[r2SCAN with HSE06 band edges] cubic dysprosium(III) oxide, Dy self-interstitial (remark: 4f levels left out): (0/-1) thermodynamic transition level above the valence band edge = 5.15 eV, (0/-1) thermodynamic transition level below the conduction band edge = 0.33 eV